Calculated properties

SnGe2SiO8 (Pmm2, No. 25); r²SCAN; computed band-gap energy: 2.6 eV
Al2YLaO6 (I-42m, No. 121), -3.6% [100] uniaxial strain, lateral dimensions fixed; LDA; harmonic mean of the directional hole effective masses: 0.959 m_e